Computed values

| formula | symmetry | theory | energy gain on self-trapping of an excess electron [eV] | electron polaron level depth (E_CBM − ε_pol) [eV] | self-trapping energy EST of an electron polaron on a metal or metalloid atom [eV] |
|---|---|---|---|---|---|
| scandium tellurate | P321, #150 | DFT-r2SCAN | 0.56 | 1.88 | 0.56 |